Within r²SCAN (VASP, relaxed, mesh: 3), Si hopping along O-Ge(for Si⁴⁺)-CH2(for O) at a Si(111)/SiO2 interface, model A (around 16: Si-O-Si 139° and 152°) is found to have a formation energy with the atom's chemical potential taken in crystalline Si of 2.94 eV and an energy change ΔE of the diffusion jump of 0.372 eV.
Within PET-MAD (a learned potential), Sb hopping along Si⁴⁺-O-Sn(for Si⁴⁺) in amorphous SiO2, model A (across 14: Si-O-Si 130°) is found to have a formation energy with the atom's chemical potential taken in crystalline Si of 2.72 eV and an energy change ΔE of the diffusion jump of -2.47 eV.
Within PET-MAD (a learned potential), a Σ13(134) CSL boundary in Mo whose atomic site of large local volume is vacant is found to have a segregation energy normalised per defect of -2.13 eV and an excess free volume of 0.193 angstrom.
Ge hopping along O-Si⁴⁺-O in amorphous SiO2 with an oxygen vacancy (around 131: Si-O-Si 166° and 166°) at +4.0% strain was studied in PET-MAD (a learned potential), where its formation energy with the atom's chemical potential taken in crystalline Si equals 1.88 eV and its energy change ΔE of the diffusion jump equals 0.0984 eV.
Within a tunnelling model on r²SCAN (VASP, relaxed), interstitial B in an amorphous Co0.50Si0.50 contact film on Si (site 1, coordinated to 2 Co, sample 4) is found to have a log10 of the specific contact resistance in Ω cm² of -9.18.
Within HSE06 + SOC, Ga for Ge in plane 5 (site 5, with 3 Ge and 1 Si as neighbours) at a contact of amorphous Ti0.50(Si,Ge)0.50 on Si0.5Ge0.5, wide sample 3 is found to have an energy change on segregation from the bulk of -0.364 eV and an n-SBH change of 0.403 eV.
oxygen on +2%-strained Pd_ML/Ag(111) was studied in PET-MAD (a learned potential), where its adsorption energy of oxygen at a coverage of 1/4 ML equals -2.57 eV, its incremental adsorption energy of O from 1/4 to 1/2 ML coverage equals -1.86 eV, its adsorption energy of oxygen on increasing the coverage from 1/2 to 1 ML equals -0.565 eV and its perpendicular stretch frequency ν⊥ of O adatoms at 1/4 ML equals 344 cm^-1.
Within a tunnelling model on r²SCAN (our DFT code, unrelaxed), S substituting for Si in atomic layer 2 of the interface between amorphous Ti0.50Si0.50 and Si (site 1, coordinated by 1 Ti and 4 Si, sample 11) is found to have a log10 of the specific contact resistance in Ω cm² of -9.31.
P migration along the Si⁰–Si²⁺–O path at the Si(111)/SiO2 interface under -3.1% strain (model A, entry 60, Si–Si distance 2.39 Å, Si–O–Si angle 147°) was studied in r²SCAN (CP2K, on a learned potential's structure), where its energy change ΔE of the diffusion jump equals 1.89 eV and its migration energy barrier equals 1.89 eV.
the Mo Σ17(410) GB (configuration 2) with two B interstitials, in positions 1 and 2 was studied in PET-MAD (a learned potential), where its segregation energy normalised per defect equals -2.68 eV, its EGB equals -0.0245 J/m² and its excess free volume equals 0.458 angstrom.
Within PET-MAD (a learned potential, unrelaxed), substitutional Sb on Si site 1 (3 Ti, 2 Ge and 1 Si neighbors) in plane 1 of the amorphous Ti0.62(Si,Ge)0.38/Si0.5Ge0.5 interface (sample 3) is found to have an energy change on segregation from the bulk of -1.14 eV.
Sn_Si at the a-Ti0.50(Si,Ge)0.50/Si0.5Ge0.5 contact (sample 15, plane 3, site 1, neighbours: 2 Ge, 2 Si) was studied in r2SCAN meta-GGA, where its V_doped − V_undoped equals 7.51 Å3, its residual energy following removal of the dopant impurity equals 0.00038 eV and its residual volume change after dopant removal (absolute value) equals 0.13 Å3.